DFT results

Task: estimate the r2SCAN+rVV10 result for the (101) tetragonal CdGa2SnP4 surface in P-42m (remark: may be polar).
Answer: surface energy 0.9 J/m2

Q: What does r²SCAN give for the (001) surface of Pb2NiTeO6 in C2/m?
A: The surface energy is 0.7 J/m2.

Q: What does r2SCAN+rVV10 give for the (0001) hexagonal Rh3InBi2 surface in P-6m2?
A: The surface energy is 1.2 J/m2.

Q: What does r²SCAN give for the (001) orthorhombic NaPb2LaSe4 surface in Imma?
A: The surface energy is 0.3 J/m2.

Q: What does r2SCAN+rVV10 give for the (201) tetragonal ordered In0.8Ga0.2N surface in P42/mnm?
A: The surface energy is 1.4 J/m2.

Q: What does r²SCAN give for the (010) surface of Li2MgCrRe2B6P12 in Cm (no spin)?
A: The surface energy is 2.1 J/m2.

Q: What does r²SCAN give for the (110) orthorhombic Tl2Sb2O(PO4)2 surface in P21212?
A: The surface energy is 0.3 J/m2.

Task: estimate the r²SCAN result for the (010) orthorhombic BaLaTi2O5N surface in Pmc21.
Answer: surface energy 1.2 J/m2

Q: What does PBEsol give for the (001) orthorhombic KCaAg8Au2 surface in Pmmm?
A: The surface energy is 0.7 J/m2.

Q: What does r²SCAN give for the (010) monoclinic Ca2Pd2Sn surface in C2/c?
A: The surface energy is 0.9 J/m2.

Task: estimate the r2SCAN+rVV10 result for the (10-10) surface of Bi3ScS6 in R-3.
Answer: surface energy 0.5 J/m2

Task: estimate the r2SCAN+rVV10 result for the (001) monoclinic CaMg(O2)2 surface in P21/c.
Answer: surface energy 0.9 J/m2

Task: estimate the r²SCAN result for the (20-21) hexagonal RuB3 surface in P-6m2.
Answer: surface energy 2.3 J/m2

Task: estimate the r²SCAN result for the (21-31) rhombohedral Au3SbS3 surface in R3c (remark: may be polar).
Answer: surface energy 0.4 J/m2

Q: What does r2SCAN+rVV10 give for the (210) surface of TmS2 in P4/nmm (remark: perhaps lowered by a distortion)?
A: The surface energy is 0.8 J/m2.

Q: What does r2SCAN+rVV10 give for the (101) orthorhombic OF2 surface in Aea2?
A: The surface energy is 0.1 J/m2.

Task: estimate the r²SCAN result for the (302) orthorhombic PbIn2S4 surface in Pnma.
Answer: surface energy 0.4 J/m2

Q: What does r2SCAN+U give for the (111) monoclinic CuAuO2 surface in P21/c?
A: The surface energy is 0.7 J/m2.

Q: What does r²SCAN give for the (101) tetragonal V6IrSi surface in P-4m2?
A: The surface energy is 2.9 J/m2.

Task: estimate the r2SCAN+rVV10 result for the (11-1) surface of Cd2SbAs in P21/c.
Answer: surface energy 0.6 J/m2

Task: estimate the r²SCAN result for the (10-13) surface of WMo3N6 in P63/mcm.
Answer: surface energy 2.3 J/m2

Q: What does r²SCAN give for the (10-10) hexagonal Cu2Ge surface in P-62m (remark: perhaps lowered by a distortion)?
A: The surface energy is 0.5 J/m2.

Task: estimate the r²SCAN result for the (100) tetragonal Cs2ZnPb surface in P42/m.
Answer: surface energy 0.2 J/m2

Task: estimate the r²SCAN result for the (111) cubic TiNbRu2 surface in Fm-3m.
Answer: surface energy 2.5 J/m2